DFT results

GaBO3(10-11) [R-3c] with a CdTe(110) [F-43m] overlayer / r2SCAN+rVV10 / work of separation: 0.18 J/m² / shortest distance across: 2.02 Å / interface dipole: -0.29 eV
Cu2SnS3(010) [Cc]/AlP(110) [F-43m] / r2SCAN+rVV10 with HSE06 band edges / valence offset (film less substrate): 1.02 eV / conduction offset (film less substrate): -0.65 eV
ZrO2 with a ZnZr overlayer / r2SCAN (remark: a learned potential made the glass; this method failed a lab check: effective work function on HfO₂) / effective work function: 3.787 eV
La5Si3 on GaAs(001) / r2SCAN / interface energy: -1.64 J/m²
Fm-3m ThSe(100) on I-43d Cu15Si4(100) / r2SCAN+rVV10 / work of separation: 1.94 J/m² / shortest distance across: 2.39 Å / contact potential: -2.09 eV
MoP(10-10) [P-6m2]/Rb2P3(111) [Fmmm] contact / r2SCAN+rVV10 with HSE06 band edges (remark: this method failed a lab check: a barrier's change between two metals on one substrate) / electron barrier: 1.12 eV / hole barrier: 0.23 eV
NaF(100) [Fm-3m] with a LaMg2(100) [Fd-3m] overlayer / r2SCAN+rVV10 / shortest distance across: 2.11 Å / interface dipole: 2.09 eV
B2O3/GaSb insulator-semiconductor interface / r2SCAN with hybrid band edges (remark: a learned potential made the glass; this method failed its lab check) / electron barrier: 4.149 eV / hole barrier: 5.718 eV
InSb(100) [F-43m] with a TaN(100) [Fm-3m] overlayer / r2SCAN+rVV10 / shortest distance across: 2.92 Å / interface dipole: -1.09 eV
KSmS2(10-14) [R-3m] with a ZrSi(010) [Cmcm] overlayer / r2SCAN+rVV10 (remark: this method failed a lab check: work of separation) / work of separation: 0.64 J/m²
LaH2/ZnO(000-1) stack / r2SCAN with HSE06 band edges (remark: this method failed its lab check) / electron barrier: -0.48 eV / hole barrier: 2.98 eV
amorphous Ca2Ga2O5 on 4H-SiC / dielectric-dependent PBE0 (remark: a learned potential made the glass) / calculated insulator gap: 5.320 eV